Crystal; Symmetry; Case; Functional; Remark; Result
pristine palladium (111) substrate; -; C atom (bonded to 2 H, C and S) of intact adsorbed EtSH, coverage 0.95 per nm²; r2SCAN on r2SCAN+rVV10 geometries; -; "Q_Bader of C (ground state) -0.09 e; Bader charge of C with the core hole (hole charge included) -1.08 e; number of electrons gained by the adsorbate on core-hole formation from Bader analysis, which overestimates the charge transfer 0.63"
N dangling bond plus added F (two Si back-bonds) near the Si3N4/Al0.25Ga0.75N polar-face interfaces; -; 1.8 Å into the amorphous Si3N4 from interface 2, the N face, (000-1), of Al0.25Ga0.75N against Si3N4; DFT-HSE06; "one site in one model; one charge is only metastable; a lower structure may be missing; the passivant doesn't stay bonded at the defect; the defect moves or rebonds away from this site; a nearby site is lower; a lower state of another sort isn't counted; this method missed its lab check"; (-1/-2) charge transition level above the VBM of Al0.25Ga0.75N -0.58 eV
Al(CH3)2Cl adsorbed on Al/Ni-terminated NiAl(110) precovered with 2.4 dmap per nm²; -; 1.64 nm² cell, dmap: 1-dimethylamino-2-propoxide; RPBE//rev-vdW-DF2; "the same calculation in rev-vdW-DF2 missed its lab check on clean surfaces; the layer has a lower arrangement that the search missed; the clean surface's cell may differ in width"; ΔE_ads relative to the clean surface (positive = weaker adsorption) 0.31 eV
wurtzite GaN; P6_3mc, hexagonal; Mg(Ga)-Si(Ga) complex, charge 0, C1 symmetry, local vibrational mode: the highest of 9, mainly a stretch of N-Si; DFT-r2SCAN; -; "squared amplitude of the normalised mass-weighted eigenvector on one N atom at a distance of 1.74 Å from the defect Si 0.68; fraction of the mode's kinetic energy localized on the defect's Si atom 0.24; vibration angle of the defect's Si atom with respect to the c-axis 70 °"
4H-SiC; P6_3mc, hexagonal; Mg(Si)-Si(C) complex, on the hexagonal site of Si and the quasi-cubic site of C, net spin 2 μB at charge +2 and 1 μB at charge +1, in a metastable form at charge +2; HSE06 + one-dimensional multiphonon theory; "it has rearranged away from the named sites; one charge is never the lowest (negative U); from an extrapolated curve; other routes probably dominate; such values missed their lab check badly, and real capture can be far faster"; "direct non-radiative multiphonon capture cross-section for electrons at 300 K, defect initially in charge state +2 5.7e-24 cm²; direct non-radiative multiphonon capture cross-section for electrons at 150 K, defect initially in charge state +2 1.5e-24 cm²; direct non-radiative multiphonon capture cross-section for electrons at 450 K, defect initially in charge state +2 3e-23 cm²; electron trapping coefficient at 300 K via direct multiphonon emission, trap charge state +2 prior to capture 1.1e-16 cm³/s; thermal activation energy of σ_n near 300 K, electron capture at q = +2 0.08 eV"
polar orthorhombic ZrO2 (space group Pca2_1) with 6.25% of the cations replaced by Ba and 12.5% by Nb; -; stress-free, one quasi-random Zr26Nb4Ba2O64 cell, single domain, axis 1 the long one and 3 along the polarization as counted from fluorite; DFT-r2SCAN; not checked against measurements; "33 component of the piezoelectric stress tensor e -1.77 C/m²; 31 component of the piezoelectric stress tensor e -3.14 C/m²; 32 component of the piezoelectric stress tensor e -2.77 C/m²; 15 component of the piezoelectric stress tensor e -0.44 C/m²; 24 component of the piezoelectric stress tensor e 0.60 C/m²"
hydroxylated wurtzite ZnO(10-10), with 3.0 terminal OH, 3.0 bridging OH and 3.0 H2O per nm²; -; "band of the Zn-O stretch of OH2 bonded to Zn (mixed with the antisymmetric Zn-O stretch of OH bonded to three Zn; 4 modes per cell), 1.3 nm² cell"; DFT-PBEsol; -; mean bond length ⟨r⟩ of the stretching bonds 2.009 Å
α-Al2O3; -; Nb(Al), charge 0, spin 1, about C3 symmetry, nucleus: Al with 6 O at 1.84 to 2.01 Å, 2.78 Å from the atom with the most spin; DFT-HSE06; the isotropic part lacks core polarization; "²⁷Al isotropic hyperfine coupling constant -1.34 MHz; b(²⁷Al) = (A_∥ − A_iso)/2 0.60 MHz"
HfZrO4; Pc, monoclinic; Ta(Hf), polar orthorhombic phase, Hf and Zr in alternate (001) planes, charge -1, spin 1, about C1 symmetry, nucleus: Zr with 7 O at 2.05 to 2.33 Å, 3.36 Å from the atom with the most spin; PBEsol on HSE06 geometries; -; net spin within the atom's Voronoi cell 0.068 electrons
amorphous 3:1:1 indium-gallium-zinc oxide; -; "In atom (bonded to 5 O; to 6 O without the defect; 2.41 Å from the defect) at an O vacancy holding one H (charge +1; as H on metal; the missing O was bonded to 3 In and 1 Zn; nearest metals In at 2.1 Å, In at 2.2 Å, Zn at 2.2 Å, In at 2.4 Å and Ga at 2.9 Å)"; LAK on r2SCAN geometries; "such values missed their lab check, which had only other elements; a learned potential made the glass"; ¹¹⁵In quadrupolar coupling constant C_Q -220 MHz
adsorbate-free TiN(100); -; ordered monolayer of the carboxylic acid C13H23F3O2 (R-COOH → RCOO* + ½ H2, R = 12,12,12-trifluorododecyl), 3.2 molecules per nm², 2 per cell; rev-vdW-DF2; "this kind of calculation missed its lab check; such tilts were far too large"; mean chain tilt from the substrate normal 55 °
amorphous ternary oxide containing gallium and zinc in a mole ratio of 1 to 1; -; "Zn atom (bonded to 5 O; to 4 O without the defect; 2.47 Å from the defect) at an O vacancy (charge +2; the missing O was bonded to 1 Ga and 2 Zn; nearest metals Zn at 2.5 Å, Zn at 2.5 Å, Ga at 2.8 Å, Ga at 3.1 Å and Ga at 3.4 Å)"; DFT-r2SCAN; "such values missed their lab check; a learned potential made the glass; includes a lasting rearrangement of the glass"; "nuclear quadrupole coupling constant C_Q of ⁶⁷Zn 34.1 MHz; quadrupole asymmetry parameter η 0.79"
extra Ag atom in OSG (SiCOH) with a CH3:Si ratio of 1:3; -; mean over cells' lowest sites; r2SCAN+rVV10 on r2SCAN geometries; "not checked against measurements; the glass is a bond-switching model"; "transition level ε(+1/0) measured from the VBM 3.87 eV; acceptor ionization energy (0/-1) 4.79 eV"
Si-doped antipolar orthorhombic Pbca Hf0.25Zr0.75O2 with 6.25% of the cation sites occupied by Si; -; stress-free, one quasi-random Zr23Hf7Si2O64 cell; r2SCAN+rVV10; -; "effective coordination number of silicon 4.6; average bond length of Si 1.761 Å; effective coordination number of zirconium 6.7; average bond length of Zr 2.143 Å; effective coordination number of hafnium 6.8; average bond length of Hf 2.135 Å"
reaction SiH3CH3* → CH3* + SiH3* on Ni/Si-terminated NiSi(111) precovered with 1.9 dmap per nm²; -; 1.54 nm² cell, dmap: 1-dimethylamino-2-propoxide; optB88-vdW//rev-vdW-DF2; "the same calculation in rev-vdW-DF2 missed its lab check on clean surfaces' barriers; the layer has a lower arrangement that the search missed; a lower path, on which other bonds change too, may exist"; "activation barrier for the back reaction starting from separately adsorbed products 3.07 eV; apparent activation energy relative to the gas-phase reactant 1.47 eV"
amorphous ternary oxide containing gallium and zinc in a mole ratio of 2 to 1; -; "Zn atom (bonded to 5 O; to 6 O without the defect; 3.83 Å from the defect) at an O vacancy holding one H (charge +1; as H on metal; the missing O was bonded to 2 Ga and 2 Zn; nearest metals Ga at 2.2 Å, Zn at 2.4 Å, Ga at 2.4 Å, Zn at 2.6 Å and Ga at 3.5 Å)"; DFT-r2SCAN; "such values missed their lab check; a learned potential made the glass"; "nuclear quadrupole coupling constant C_Q of ⁶⁷Zn 20.1 MHz; quadrupole asymmetry parameter η 0.33"